product complex of the gas-phase abstraction Ir(MeCp)(chd) + F → Ir(cyclo[C(CH2)CHCHCHCH])(chd) + HF, doublet; chd: 1,3-cyclohexadiene / ωB97M-V//ωB97X-D3(BJ) (remark: not checked against measurements) / enthalpy at 298 K relative to the separated reactants -201.3 kJ/mol
intermediate of the gas-phase ligand exchange between NbBr5 and Al(N(CH3)2)3 giving Nb(N(CH3)2)Br4 and Al(N(CH3)2)2Br, 2S+1 = 1, both reactant-side and product-side bonds present / ωB97M-V//ωB97X-D3(BJ) (remark: not checked against measurements) / enthalpy at 298 K relative to the separated reactants -135.9 kJ/mol
pre-reaction complex of the gas-phase protonolysis MoOF4 + (CH3)3CNH2 → MoO((CH3)3CNH)F3 + HF, 2S+1 = 1 / PW6B95-D3(BJ)//ωB97X-D3(BJ) (remark: not checked against measurements) / enthalpy at 298 K relative to the separated reactants -102.1 kJ/mol
product complex of the gas-phase abstraction Ni(tmeda)Cl2 + O → Ni(CH3N(CH2)CH2CH2N(CH3)CH3)Cl2 + OH, triplet; tmeda: tetramethylethylenediamine / PBE0-D3(BJ)//ωB97X-D3(BJ) (remark: not checked against measurements; spin-contaminated) / enthalpy at 298 K relative to the separated reactants -150.4 kJ/mol
the reactant complex of the gas-phase ligand exchange Ni(dmap)2 + AlH3 → NiH(dmap) + AlH2(dmap), singlet; dmap: 1-dimethylamino-2-propoxide / ωB97M-V//ωB97X-D3(BJ) (remark: not checked against measurements; spin-contaminated) / enthalpy at 298 K relative to the separated reactants -167.2 kJ/mol
pre-reaction complex for the gas-phase abstraction reaction YCl3 + SiCl3 → YCl2 + SiCl4, 2S+1 = 2 / PW6B95-D3(BJ)//ωB97X-D3(BJ) (remark: not checked against measurements) / enthalpy at 298 K relative to the separated reactants -73.3 kJ/mol
reactant complex of the gas-phase abstraction Mo((CH3)3CN)2Cl2 + SiCl3 → Mo((CH3)3CN)2Cl + SiCl4, 2S+1 = 2 / PW6B95-D3(BJ)//ωB97X-D3(BJ) (remark: not checked against measurements) / enthalpy at 298 K relative to the separated reactants -41.4 kJ/mol
reactant complex (RC) of the oxidative addition Rh(CH2CHCH2)(CO)2(g) + PH3(g) → RhH(CH2CHCH2)(PH2)(CO)2(g), 2S+1 = 1 / r2SCAN-D4//ωB97X-D3(BJ) (remark: not checked against measurements) / enthalpy at 298 K relative to the separated reactants -48.7 kJ/mol
post-reaction complex for the gas-phase ligand metathesis PtCl2(CO)2 + Al(C2H5)3 → Pt(C2H5)Cl(CO)2 + Al(C2H5)2Cl, 2S+1 = 1 / ωB97M-V//ωB97X-D3(BJ) (remark: not checked against measurements) / enthalpy at 298 K relative to the separated reactants -206.6 kJ/mol
post-reaction complex for the gas-phase ligand metathesis W(CH3)F5 + Al(CH3)3 → W(CH3)2F4 + Al(CH3)2F, 2S+1 = 1 / ωB97M-V//ωB97X-D3(BJ) (remark: not checked against measurements) / enthalpy at 298 K relative to the separated reactants -201.4 kJ/mol
gas-phase pre-insertion complex of Al(CH3)2Cl and GeH2 leading to Al(GeH2CH3)(CH3)Cl, 2S+1 = 1 / PBE0-D3(BJ)//ωB97X-D3(BJ) (remark: not checked against measurements) / enthalpy at 298 K relative to the separated reactants -124.6 kJ/mol
product complex of the gas-phase protolysis Ti(N(CH3)2)3Cp + N2H4 → Ti(N(CH3)2)2(NH2NH)Cp + HN(CH3)2, 2S+1 = 1 / ωB97M-V//ωB97X-D3(BJ) (remark: not checked against measurements) / enthalpy at 298 K relative to the separated reactants -48.8 kJ/mol
intermediate formed when TaH2F3 undergoes gas-phase ligand exchange with BH3 to yield TaH3F2 and BH2F, 2S+1 = 1, both reactant-side and product-side bonds present / r2SCAN-D4//ωB97X-D3(BJ) (remark: not checked against measurements) / enthalpy at 298 K relative to the separated reactants -85.7 kJ/mol
InCl3···(CH3)2NNH2 reactant complex on the gas-phase protonolysis pathway to In(CH3N(CH3)NH)Cl2 + HCl, 2S+1 = 1 / ωB97M-V//ωB97X-D3(BJ) (remark: not checked against measurements) / enthalpy at 298 K relative to the separated reactants -144.8 kJ/mol
product complex of the gas-phase ligand exchange Co(tmeda)Cl2 + SiH2I2 → Co(tmeda)ClI + SiH2ClI, quartet; tmeda: tetramethylethylenediamine / PBE0-D3(BJ)//ωB97X-D3(BJ) (remark: not checked against measurements) / enthalpy at 298 K relative to the separated reactants -51.4 kJ/mol
post-reaction complex for the gas-phase ligand metathesis WF6 + Ga(CH3)3 → W(CH3)F5 + Ga(CH3)2F, 2S+1 = 1 / r2SCAN-D4//ωB97X-D3(BJ) (remark: not checked against measurements) / enthalpy at 298 K relative to the separated reactants -66.2 kJ/mol